Simulation summary

Task: estimate the r2SCAN+U result for Ca2NiRhO6 (C2/m) (remark: has imaginary modes; may be too low, without LO-TO splitting).
Answer: highest phonon frequency 703 cm-1

Q: What does r²SCAN give for LaRh2Si2 (I4/mmm)?
A: The highest phonon frequency is 368 cm-1, the mean phonon frequency is 211 cm-1, the Debye temperature of the mean phonon frequency is 405 K, the widest phonon gap is 37 cm-1, the zero point energy is 39.3 meV/atom and the isochoric specific heat at 298 K is 0.282 J/(g K).
Measurements on it find a Debye temperature of 330 K.

Task: estimate the r²SCAN result for Ca2RhSnO6 (P2_1/c) (remark: may be too low, without LO-TO splitting).
Answer: highest phonon frequency 703 cm-1

Task: estimate the r2SCAN+U result for ScIn2VO6 (R3).
Answer: highest phonon frequency 664 cm-1, highest longitudinal phonon frequency at gamma 654 cm-1, mean phonon frequency 341 cm-1, Debye temperature of the mean phonon frequency 654 K, widest phonon gap 35 cm-1 and zero point energy 63.4 meV/atom

Q: What does r²SCAN give for HfAu2 (I4/mmm)?
A: The highest phonon frequency is 163 cm-1, the mean phonon frequency is 101 cm-1, the Debye temperature of the mean phonon frequency is 193 K, the widest phonon gap is 0 cm-1, the zero point energy is 18.7 meV/atom and the isochoric specific heat at 298 K is 0.128 J/(g K).

Q: What does r²SCAN give for chalcopyrite ZnSnP2?
A: The highest phonon frequency is 360 cm-1, the highest longitudinal phonon frequency at gamma is 360 cm-1, the mean phonon frequency is 220 cm-1, the Debye temperature of the mean phonon frequency is 422 K, the widest phonon gap is 96 cm-1 and the zero point energy is 40.9 meV/atom.
In experiments on it, the Debye temperature is 352 K (chalcopyrite).

Q: What does r2SCAN+rVV10 give for B1 LaAs (remark: may be too low, without LO-TO splitting)?
A: The highest phonon frequency is 203 cm-1.

Q: What does r2SCAN+rVV10 give for TlCu(SeO4)(OH) (P2_1/m)?
A: The highest phonon frequency is 3649 cm-1, the highest longitudinal phonon frequency at gamma is 3646 cm-1, the mean phonon frequency is 486 cm-1, the Debye temperature of the mean phonon frequency is 933 K, the widest phonon gap is 2691 cm-1 and the zero point energy is 90.4 meV/atom.

Task: estimate the r²SCAN result for BaLa3(BO3)4 (R32) (remark: has imaginary modes; may be too low, without LO-TO splitting).
Answer: highest phonon frequency 1276 cm-1

Q: What does r2SCAN+U give for Co2Pd2O7 (Fd-3m) (remark: may be too low, without LO-TO splitting)?
A: The highest phonon frequency is 773 cm-1.

Q: What does r2SCAN+U give for Mn2FeSbO6 (P21/c)?
A: The highest phonon frequency is 717 cm-1, the highest longitudinal phonon frequency at gamma is 712 cm-1, the mean phonon frequency is 339 cm-1, the Debye temperature of the mean phonon frequency is 651 K, the widest phonon gap is 0 cm-1 and the zero point energy is 63.1 meV/atom.

Q: What does r²SCAN give for AuBe5-type ZrNi5 (F-43m)?
A: The highest phonon frequency is 398 cm-1, the mean phonon frequency is 191 cm-1, the Debye temperature of the mean phonon frequency is 367 K, the widest phonon gap is 24 cm-1, the zero point energy is 35.6 meV/atom and the isochoric specific heat at 298 K is 0.359 J/(g K).
When it is measured, the Debye temperature is 485 K (AuBe5 type).

Task: estimate the r²SCAN result for tetragonal inverse spinel Zn2GeO4.
Answer: highest phonon frequency 722 cm-1, mean phonon frequency 368 cm-1, Debye temperature of the mean phonon frequency 705 K, widest phonon gap 12 cm-1, zero point energy 68.4 meV/atom and isochoric specific heat at 298 K 0.493 J/(g K)

Q: What does r²SCAN give for LaPS (Pnma) (remark: may be too low, without LO-TO splitting)?
A: The highest phonon frequency is 373 cm-1.

Task: estimate the r2SCAN+rVV10 result for ordered Cd0.875Zn0.125Te (F-43m).
Answer: highest phonon frequency 174 cm-1, highest longitudinal phonon frequency at gamma 174 cm-1, mean phonon frequency 104 cm-1, Debye temperature of the mean phonon frequency 200 K, widest phonon gap 7 cm-1 and zero point energy 19.3 meV/atom

Task: estimate the r²SCAN result for Zn3Al2SeS5 (R3).
Answer: highest phonon frequency 477 cm-1, highest longitudinal phonon frequency at gamma 477 cm-1, mean phonon frequency 234 cm-1, Debye temperature of the mean phonon frequency 449 K, widest phonon gap 44 cm-1 and zero point energy 43.5 meV/atom

Q: What does r²SCAN give for Ca2LaNbO6 (R3)?
A: The highest phonon frequency is 728 cm-1, the highest longitudinal phonon frequency at gamma is 728 cm-1, the mean phonon frequency is 315 cm-1, the Debye temperature of the mean phonon frequency is 603 K, the widest phonon gap is 82 cm-1 and the zero point energy is 58.5 meV/atom.

Task: estimate the r2SCAN+rVV10 result for Au3TaTe4 (P-43m).
Answer: highest phonon frequency 193 cm-1, highest longitudinal phonon frequency at gamma 192 cm-1, mean phonon frequency 107 cm-1, Debye temperature of the mean phonon frequency 204 K, widest phonon gap 42 cm-1 and zero point energy 19.8 meV/atom

Task: estimate the r2SCAN+rVV10 result for FeGeOSe (Pca2_1) (remark: has imaginary modes; may be too low, without LO-TO splitting).
Answer: highest phonon frequency 537 cm-1

Q: What does r²SCAN give for Lu2Mo3O12 (C2/c)?
A: The highest phonon frequency is 959 cm-1, the highest longitudinal phonon frequency at gamma is 959 cm-1, the mean phonon frequency is 385 cm-1, the Debye temperature of the mean phonon frequency is 739 K, the widest phonon gap is 166 cm-1 and the zero point energy is 71.6 meV/atom.

Task: estimate the r²SCAN result for Li3AmSb2 (P-3m1).
Answer: highest phonon frequency 383 cm-1, mean phonon frequency 189 cm-1, Debye temperature of the mean phonon frequency 363 K, widest phonon gap 73 cm-1, zero point energy 35.2 meV/atom and isochoric specific heat at 298 K 0.270 J/(g K)

Q: What does r²SCAN give for PbBi2CdO6 (R3)?
A: The highest phonon frequency is 550 cm-1, the mean phonon frequency is 255 cm-1, the Debye temperature of the mean phonon frequency is 490 K, the widest phonon gap is 13 cm-1, the zero point energy is 47.5 meV/atom and the isochoric specific heat at 298 K is 0.256 J/(g K).

Task: estimate the r²SCAN result for BaCu2V2O8 (I-42d).
Answer: highest phonon frequency 921 cm-1, mean phonon frequency 365 cm-1, Debye temperature of the mean phonon frequency 700 K, widest phonon gap 188 cm-1, zero point energy 67.9 meV/atom and isochoric specific heat at 298 K 0.496 J/(g K)

Q: What does r²SCAN give for CaZrS3 (Pnma)?
A: The highest phonon frequency is 360 cm-1, the highest longitudinal phonon frequency at gamma is 360 cm-1, the mean phonon frequency is 210 cm-1, the Debye temperature of the mean phonon frequency is 402 K, the widest phonon gap is 0 cm-1 and the zero point energy is 39.0 meV/atom.

Q: What does r²SCAN give for HgP2 (Pna2_1)?
A: The highest phonon frequency is 464 cm-1, the highest longitudinal phonon frequency at gamma is 464 cm-1, the mean phonon frequency is 222 cm-1, the Debye temperature of the mean phonon frequency is 425 K, the widest phonon gap is 70 cm-1 and the zero point energy is 41.2 meV/atom.

Q: What does r²SCAN give for SmPd2Al3 (P6/mmm)?
A: The highest phonon frequency is 444 cm-1, the mean phonon frequency is 185 cm-1, the Debye temperature of the mean phonon frequency is 355 K, the widest phonon gap is 29 cm-1, the zero point energy is 34.4 meV/atom and the isochoric specific heat at 298 K is 0.311 J/(g K).

Q: What does r²SCAN give for Zr6AlTe2 (P-62m)?
A: The highest phonon frequency is 430 cm-1, the mean phonon frequency is 158 cm-1, the Debye temperature of the mean phonon frequency is 303 K, the widest phonon gap is 107 cm-1, the zero point energy is 29.4 meV/atom and the isochoric specific heat at 298 K is 0.255 J/(g K).

Task: estimate the r²SCAN result for Ba3TaO6 (C2/m) (remark: has imaginary modes; may be too low, without LO-TO splitting).
Answer: highest phonon frequency 727 cm-1

Task: estimate the r2SCAN+U result for Co5AlO8 (R-3m).
Answer: highest phonon frequency 733 cm-1, mean phonon frequency 440 cm-1, Debye temperature of the mean phonon frequency 845 K, widest phonon gap 0 cm-1, zero point energy 81.9 meV/atom and isochoric specific heat at 298 K 0.532 J/(g K)

Q: What does r²SCAN give for KBiW2O8 (C2/c)?
A: The highest phonon frequency is 940 cm-1, the highest longitudinal phonon frequency at gamma is 935 cm-1, the mean phonon frequency is 345 cm-1, the Debye temperature of the mean phonon frequency is 662 K, the widest phonon gap is 42 cm-1 and the zero point energy is 64.2 meV/atom.

Task: estimate the r²SCAN result for A15 V3Pt (Pm-3n).
Answer: highest phonon frequency 313 cm-1, mean phonon frequency 196 cm-1, Debye temperature of the mean phonon frequency 376 K, widest phonon gap 20 cm-1, zero point energy 36.5 meV/atom and isochoric specific heat at 298 K 0.265 J/(g K)

Q: What does r²SCAN give for Nb12WO33 (C2)?
A: The highest phonon frequency is 1032 cm-1, the mean phonon frequency is 372 cm-1, the Debye temperature of the mean phonon frequency is 713 K, the widest phonon gap is 17 cm-1, the zero point energy is 69.1 meV/atom and the isochoric specific heat at 298 K is 0.474 J/(g K).